α-quartz GeO2, H at an interstitial site adjacent to a Hf-on-Ge substitution (H_i–Hf_Ge), charge 0, spin 1/2, about C1 symmetry, nucleus: H with 1 O at 0.98 Å, part of the defect, 2.73 Å from the atom with the most spin
functional: r2SCAN on HSE06 geometries
remark: this charge is never the stable one
isotropic hyperfine constant a of the ¹H nucleus: 17.0 MHz
¹H anisotropic hyperfine constant b (A∥ = a + 2b): 8.21 MHz
atomic spin population (Voronoi partitioning): 0.017 electrons

4H-SiC [P63mc], vanadium (V, which isn't a vacancy) on Si's site next to interstitial H, 4H polytype, charge 0, spin 1, on the quasi-cubic site of Si, about Cs symmetry, nucleus: H with 1 C at 1.11 Å and 1 V at 1.74 Å, part of the defect, 1.74 Å from the atom with the most spin
functional: DD-PBE0 on HSE06 geometries
isotropic hyperfine constant a of the ¹H nucleus: -4.76 MHz
¹H anisotropic hyperfine constant b (A∥ = a + 2b): 14.5 MHz
atomic spin population (Voronoi partitioning): 0.087 electrons

theta-Al2O3, H at an interstitial site adjacent to a Hf-on-Al substitution (H_i–Hf_Al), charge -1, spin 1/2, on the Al site with 6 O at a mean 1.93 Å, about Cs symmetry, nucleus: H with 2 Al at 1.77 Å and 1 Hf at 1.96 Å, part of the defect, 1.96 Å from the atom with the most spin
functional: PBEsol on HSE06 geometries
isotropic hyperfine constant a of the ¹H nucleus: -14.5 MHz
¹H anisotropic hyperfine constant b (A∥ = a + 2b): 6.79 MHz
atomic spin population (Voronoi partitioning): 0.097 electrons

zinc-blende GaAs [F-43m], Sn on Ga's site next to interstitial H, charge +1, spin 1/2, about C3v symmetry, nucleus: H with 1 As at 1.56 Å, part of the defect, 4.51 Å from the atom with the most spin
functional: PBEsol on HSE06 geometries
remark: this charge is never the stable one
isotropic hyperfine constant a of the ¹H nucleus: 202 MHz
¹H anisotropic hyperfine constant b (A∥ = a + 2b): -0.03 MHz
atomic spin population (Voronoi partitioning): 0.105 electrons

ZrHfO4 [Pc, monoclinic], H at an interstitial site adjacent to an Al-on-Hf substitution (H_i–Al_Hf), polar orthorhombic phase, Hf and Zr in alternate (001) planes, charge +1, spin 1/2, about C1 symmetry, nucleus: H with 1 O at 0.98 Å and 1 Zr at 2.45 Å, part of the defect, 3.08 Å from the atom with the most spin
functional: DD-PBE0 on HSE06 geometries
remark: a lower, rearranged state exists
isotropic hyperfine constant a of the ¹H nucleus: 1.17 MHz
¹H anisotropic hyperfine constant b (A∥ = a + 2b): 4.36 MHz
atomic spin population (Voronoi partitioning): 0.005 electrons

zinc-blende InP [F-43m], vacancy of P next to interstitial H, charge +1, spin 1/2, about Cs symmetry, nucleus: H with 2 In at 2.03 Å, part of the defect, 3.34 Å from the atom with the most spin
functional: PBEsol on HSE06 geometries
remark: this charge is never the stable one
isotropic hyperfine constant a of the ¹H nucleus: 40.6 MHz
¹H anisotropic hyperfine constant b (A∥ = a + 2b): 2.18 MHz
atomic spin population (Voronoi partitioning): 0.085 electrons

monoclinic HfO2 [P21/c, monoclinic], H at an interstitial site adjacent to a Ca-on-Hf substitution (H_i–Ca_Hf), charge 0, spin 1/2, about C1 symmetry, nucleus: H with 1 O at 0.99 Å, 1 Ca at 2.18 Å and 1 Hf at 2.43 Å, part of the defect, 2.99 Å from the atom with the most spin
functional: HSE06 hybrid DFT
remark: this charge is never the stable one
isotropic hyperfine constant a of the ¹H nucleus: -0.42 MHz
¹H anisotropic hyperfine constant b (A∥ = a + 2b): 2.16 MHz
atomic spin population (Voronoi partitioning): 0.000 electrons

bixbyite Y2O3, H at an interstitial site adjacent to a F-on-O substitution (H_i–F_O), charge -1, spin 1/2, about C1 symmetry, nucleus: H with 4 Y at 2.30 to 2.43 Å, 1 F at 2.48 Å and 4 O at 2.55 to 2.63 Å, part of the defect, 4.5 Å from the atom with the most spin
functional: r2SCAN on HSE06 geometries
isotropic hyperfine constant a of the ¹H nucleus: 0.27 MHz
¹H anisotropic hyperfine constant b (A∥ = a + 2b): 0.37 MHz
atomic spin population (Voronoi partitioning): 0.000 electrons